DFT results

substitutional Si on Ti sites at the (131) twin boundary of C54-TiSi<sub>2</sub>, substituting on the most compressed Ti site, one antisite atom per 0.73 nm², with a the shortest axis and c the longest by r2SCAN (remark: not checked against measurements) => segregation energy E<sub>seg</sub> (zero: solute substituting in bulk TiSi<sub>2</sub>, negative: bound) -0.13 eV